First-principles data

[GGA-PBEsol] Ni3Cr [Pmmn]: ρ_calc = 9.063 g/cm3, ⟨d_NN⟩ = 2.421 angstrom, a = 4.030 angstrom, b-axis lattice constant = 4.843 angstrom, lattice parameter c = 4.282 angstrom, ⟨d_NN⟩ (Ni site, 12-fold coordination) = 2.455 angstrom